DFT results

Within r²SCAN+D4, C5H6S2Cl2 (#11) is found to have a magnetic moment per atom of 0.00 μB/atom.

Np2Zr3Si4 (neptunium zirconium silicide) (#4) was studied in r²SCAN, where its magnetic moment per atom equals 1.08 μB/atom.

Within r²SCAN, YCu4Mn3O12 (Im-3) is found to have a magnetic moment per atom of 0.00 μB/atom.

SrMgZnN2 (strontium magnesium zinc nitride) (#156) was studied in r²SCAN, where its magnetic moment per atom equals 0.00 μB/atom.

Within r²SCAN, Ba2Sr2Cu3FeO8 (#115) is found to have a magnetic moment per atom of 0.00 μB/atom.

NaYS2 (sodium yttrium sulfide) (#166) was studied in HSE, where its magnetic moment per atom equals 0.00 μB/atom.

Within r²SCAN, SrLaNiO4 (strontium lanthanum nickel oxide) (#107) (remark: the magnetic order is undecided) is found to have a magnetic moment per atom of 0.00 μB/atom.

Within r²SCAN+U, double perovskite La2FeCrO6 (#148) is found to have a magnetic moment per atom of 0.20 μB/atom.